Computed values

According to r²SCAN+U, Sr4V4O11 (Cmmm) (remark: relaxed again into space group C2/m) has a lowest optical phonon frequency at Γ of 85 cm⁻¹.
At the r²SCAN level, monoclinic Ca₂LaRuO₆ (Pc) shows a lowest optical phonon frequency at Γ of 86 cm⁻¹.
According to r²SCAN+rVV10, LiAgHgI4 (I-4) has a lowest optical phonon frequency at Γ of 26 cm⁻¹ and a maximum phonon frequency ω_max at Γ (with NAC) of 317 cm⁻¹.
According to r²SCAN+rVV10, cubic ordered Mg₀.₂₅Hg₀.₇₅Te (P4̄3m) has a lowest optical phonon frequency at Γ of 11 cm⁻¹, a maximum phonon frequency ω_max at Γ (with NAC) of 257 cm⁻¹ and a mean wavenumber of the polar vibrational modes of 44 cm⁻¹.
At the r²SCAN+rVV10 level, orthorhombic LaSbS₃ (Pnma) shows a lowest optical phonon frequency at Γ of -33 cm⁻¹ and a maximum phonon frequency ω_max at Γ (with NAC) of 324 cm⁻¹.
According to r²SCAN+D4, tetragonal CdMoTeO₆ (cadmium telluromolybdate) (P4̄2₁m) has a lowest optical phonon frequency at Γ of 44 cm⁻¹, a maximum phonon frequency ω_max at Γ (with NAC) of 979 cm⁻¹ and an out-of-plane static dielectric constant of 7.48.
According to optB86b-vdW, trigonal GeTe₂ (germanium ditelluride) (P3̄m1) has a lowest optical phonon frequency at Γ of 107 cm⁻¹ and a maximum phonon frequency ω_max at the Gamma point (no NAC) of 157 cm⁻¹.
At the r²SCAN+U level, monoclinic Na₆Ni₃MnSb₂O₁₂ (P2) shows a lowest optical phonon frequency at Γ of 110 cm⁻¹.
At the r²SCAN level, orthorhombic Cu₂MnSiS₄ (Pmn2₁) shows a lowest optical phonon frequency at Γ of 61 cm⁻¹.
At the r²SCAN+U level, LaVO3 (Pnma) shows a lowest optical phonon frequency at Γ of 76 cm⁻¹.
According to r²SCAN+U, rhombohedral Ag₄Mn₃O₈ (R32) has a lowest optical phonon frequency at Γ of -17 cm⁻¹.
At the r²SCAN+U level, monoclinic CuHgMn₂O₆ (C2/m) shows a lowest optical phonon frequency at Γ of 71 cm⁻¹.
At the r²SCAN level, tetragonal Mg₃MnTe₄ (I4̄2m) shows a lowest optical phonon frequency at Γ of 56 cm⁻¹.
According to r²SCAN+U, rhombohedral Bi₂MgMnO₆ (R3) has a lowest optical phonon frequency at Γ of 80 cm⁻¹.
According to r²SCAN+rVV10, tetragonal Mg₄MnS₅ (I4̄) has a lowest optical phonon frequency at Γ of 114 cm⁻¹.
According to r²SCAN+rVV10, orthorhombic Mg₂HgS₃ (Fdd2) has a lowest optical phonon frequency at Γ of 28 cm⁻¹, a maximum phonon frequency ω_max at Γ (with NAC) of 410 cm⁻¹ and a mean wavenumber of the polar vibrational modes of 99 cm⁻¹.
At the r²SCAN level, tetragonal Li₂MnSnSe₄ (I4̄) shows a lowest optical phonon frequency at Γ of 65 cm⁻¹.
According to GGA-PBEsol, YCu2Ge2 (I4/mmm) has a lowest optical phonon frequency at Γ of 64 cm⁻¹, a maximum phonon frequency ω_max at the Gamma point (no NAC) of 269 cm⁻¹ and a vibrational frequency of yttrium moving in phase with its own copies of 122.7 cm⁻¹.
At the r²SCAN level, monoclinic Ba₃IrO₆ (C2/m) shows a lowest optical phonon frequency at Γ of 73 cm⁻¹.
At the r²SCAN level, orthorhombic Ti₄GeN₂ (Cmcm) shows a lowest optical phonon frequency at Γ of 122 cm⁻¹ and a maximum phonon frequency ω_max at the Gamma point (no NAC) of 587 cm⁻¹.
At the r²SCAN+rVV10 level, orthorhombic CsYZnTe₃ (Cmcm) shows a lowest optical phonon frequency at Γ of 30 cm⁻¹, a maximum phonon frequency ω_max at Γ (with NAC) of 203 cm⁻¹ and an inverse effective dielectric constant (1/ε∞ − 1/ε_0) of 0.0755.
At the r²SCAN+U level, monoclinic TiV₃O₉ (Cc) shows a lowest optical phonon frequency at Γ of 53 cm⁻¹.
According to r²SCAN+rVV10, defect chalcopyrite HgIn2Te4 (I-4) has a lowest optical phonon frequency at Γ of 37 cm⁻¹, a maximum phonon frequency ω_max at Γ (with NAC) of 184 cm⁻¹ and a maximum principal static relative permittivity of 14.1.
According to r²SCAN+U, rhombohedral BaNi₄O₈ (R3̄m) has a lowest optical phonon frequency at Γ of 65 cm⁻¹.
At the r²SCAN+rVV10 level, orthorhombic BaAu₂SiSe₄ (C222₁) shows a lowest optical phonon frequency at Γ of 23 cm⁻¹, a maximum phonon frequency ω_max at Γ (with NAC) of 415 cm⁻¹ and a maximum principal static relative permittivity of 14.3.
At the r²SCAN+U level, Ca2NiWO6 (P21/c) shows a lowest optical phonon frequency at Γ of 88 cm⁻¹.
At the r²SCAN+rVV10 level, hexagonal Sc₂BiSe (P6₃/mmc) shows a lowest optical phonon frequency at Γ of 61 cm⁻¹ and a maximum phonon frequency ω_max at the Gamma point (no NAC) of 245 cm⁻¹.
According to r²SCAN, monoclinic Al₁₀Si₂O₁₉ (Pm) has a lowest optical phonon frequency at Γ of 70 cm⁻¹ and a maximum phonon frequency ω_max at the Gamma point (no NAC) of 1239 cm⁻¹.
According to r²SCAN+rVV10, tetragonal ordered MgTe₀.₇₅Se₀.₂₅ (P4̄m2) has a lowest optical phonon frequency at Γ of 46 cm⁻¹, a maximum phonon frequency ω_max at Γ (with NAC) of 305 cm⁻¹ and a mean wavenumber of the polar vibrational modes of 249 cm⁻¹.
According to r²SCAN+U, SrLaFeSnO6 (Pc) has a lowest optical phonon frequency at Γ of 89 cm⁻¹.
According to r²SCAN+U, rhombohedral Mn₃TeO₆ (manganese orthotellurate) (R3̄) has a lowest optical phonon frequency at Γ of 118 cm⁻¹.
At the r²SCAN level, cubic Au₂ZrAl (Fm3̄m) shows a lowest optical phonon frequency at Γ of 82 cm⁻¹ and a maximum phonon frequency ω_max at the Gamma point (no NAC) of 197 cm⁻¹.